DFT results

reconstructed a-SiO2 surface with F, recoil ejection of SiF from the surface, kick along the outward normal to the group SiF as a whole, which has 3 Si-O bonds to the surface and whose Si lies 1.22 Å below the highest atom, 1.45 nm² cell at 0 K, one trajectory after a recoil of 23.14 eV by r2SCAN molecular dynamics (remark: a learned potential made the glass) -> ejection angle from the surface normal as the SiFO clears the surface 47 °, parallel kinetic energy E∥ of SiFO on clearing the surface 0.97 eV, rotational and vibrational kinetic energy of SiFO on leaving the surface 1.70 eV, substrate kinetic energy as SiFO escapes from the surface 5.97 eV, maximum atomic displacement in the slab as the SiFO clears the surface 1.60 angstrom
m-HfO2(-111) surface, modified from bare by replacing O with 2 Cl (5.3 nm⁻²), recoil ejection of HfCl2 from the surface, kick along the outward normal to the group HfCl2 as a whole with ligands that it shared with its neighbours, which has 4 Hf-O and 2 Cl-Hf bonds to the surface and whose Hf lies 5.73 Å below the highest atom, 1.31 nm² cell at 0 K, one trajectory after a recoil of 19.99 eV by r2SCAN molecular dynamics (remark: may be off, as the trajectory didn't conserve energy well) -> ejection angle from the surface normal as the HfCl2O clears the surface 18 °, parallel kinetic energy E∥ of HfCl2O on clearing the surface 0.22 eV, rotational and vibrational kinetic energy of HfCl2O on leaving the surface 0.48 eV, substrate kinetic energy as HfCl2O escapes from the surface 5.79 eV, maximum atomic displacement in the slab as the HfCl2O clears the surface 2.35 angstrom
O-modified Al(111) (7.3 O nm⁻² added to the bare surface), recoil ejection of AlO from the surface, kick along the outward normal to the group AlO as a whole with ligands that it shared with its neighbours, which has 8 Al-Al, 1 Al-O and 2 O-Al bonds to the surface and whose Al lies 0.70 Å below the highest atom, 0.83 nm² cell at 0 K, one trajectory after a recoil of 11.66 eV by r2SCAN molecular dynamics -> ejection angle from the surface normal as the Al2O clears the surface 42 °, parallel kinetic energy E∥ of Al2O on clearing the surface 0.34 eV, rotational and vibrational kinetic energy of Al2O on leaving the surface 1.99 eV, substrate kinetic energy as Al2O escapes from the surface 0.94 eV, maximum atomic displacement in the slab as the Al2O clears the surface 1.00 angstrom